* Bi8Te3 in #166, -1.5% biaxial strain in the (0001) plane: MACE-MPA-0 (machine-learned potential) atomic volume 36 A^3/atom
* Pb2YNbO6 in C2/m, +2.4% biaxial strain in the (001) plane: hybrid DFT (HSE06) unit cell dimension a 10.23 Å, lattice parameter b 5.984 Å, lattice parameter c 5.884 Å, crystal density 7.888 g/cm^3, average distance from each atom to its closest neighbor 2.141 Å, distance from yttrium to the closest atom in its first coordination shell 2.260 Å
* PbCd2ZnSe4 in Pm, Pm order with 62% unlike pairs: DFT (r2SCAN) atomic volume 28 A^3/atom
* C4O2Se4 in P21/c, +1.5% biaxial strain in the (010) plane: HSE06+D3 atomic volume 21 A^3/atom
* PdRh6Fe in #25: DFT (r2SCAN) (remark: not the ground state) average DOS within approximately ±0.2 eV of the Fermi level 1.337 states/eV per atom, near-E_F spin polarization 12.97 %, largest single-site spin moment (m_max) 3.332 μ_B
* BiIn3O7 in #63: mBEEF theoretical band gap 0.3 eV
* In3B4N4P3 in #160: rev-vdW-DF2 atomic volume 13 A^3/atom
* Pt2PdTeSe5 in Cm: hybrid DFT (HSE06) (remark: doubtful) average DOS within approximately ±0.2 eV of the Fermi level 0.174 states/eV per atom
* KBaBi in F-43m: DFT (LDA) VRH shear modulus G 9.14 GPa, polycrystalline Young's modulus (Hill) 23.96 GPa, elastic tensor component C11 35.48 GPa, elastic tensor component C12 13.81 GPa, elastic tensor component C44 8.16 GPa
* MgGeSbAs in #1: hybrid DFT (HSE06) theoretical band gap 0.0 eV
* Pd6TaSb in #123: MACE-MPA-0 (machine-learned potential) (remark: without LO-TO splitting) top zone-centre optical mode 211 cm⁻¹
* CsGeBiI6 in P-31c: TASK m_h* (harmonic average over directions) 8.946 m₀
* Pd8Fe in #139: SevenNet-l3i5 (machine-learned potential) elastic tensor component C44 93.61 GPa, isotropic Poisson ratio (VRH) 0.330, v_L (polycrystal) 4.586 km s⁻¹, speed of sound (shear waves, polycrystal) 2.310 km s⁻¹, θ_D from elastic constants 313.4 K
* RbZn2Br5 in C2: DFT-PBEsol VRH shear modulus G 4.10 GPa, polycrystalline Young's modulus (Hill) 10.62 GPa, isotropic Poisson ratio (VRH) 0.296, v_L (polycrystal) 1.880 km s⁻¹, speed of sound (shear waves, polycrystal) 1.012 km s⁻¹
* CuRbCs4O2Se in #123: DFT-PBEsol (remark: doubtful) m_h* (harmonic average over directions) 1.981 m₀
* CuSbSeTe in #166: r²SCAN+D3(BJ) E_form -0.1 eV/atom
* Zn3Np in #221: optPBE-vdW (remark: not the ground state) average DOS within approximately ±0.4 eV of the Fermi level 2.062 states/eV per atom, largest single-site spin moment (m_max) 3.965 μ_B
* CrMoAs2 in Pmc21, at 12 GPa: PBEsol+DMFT theoretical band gap 0.0 eV
* TaY3O7 in #63, -1% biaxial strain in the (010) plane: hybrid DFT (HSE06) theoretical band gap 5.0 eV
* Al3Ru7 in #12: MACE-MPA-0 (machine-learned potential) atomic volume 14 A^3/atom
* Hg4CdZnS2Se4 in #8, +3% biaxial strain in the (100) plane: DFT (r2SCAN) elastic strain energy 11.20 meV/atom, mean in-plane normal stress in the tension-positive convention 2.220 GPa
* Sn4CuCo2Ni in #12: SevenNet-l3i5 (machine-learned potential) atomic volume 18 A^3/atom
* NbGe2 in I4/mmm: DFT-PBEsol average DOS within approximately ±0.2 eV of the Fermi level 0.307 states/eV per atom, mean Fermi speed 6.935 10⁵ m/s
* AuCaGe2 in #63: DFT (LDA) (remark: doubtful: it includes the strain energy of another functional's geometry) E_form -0.5 eV/atom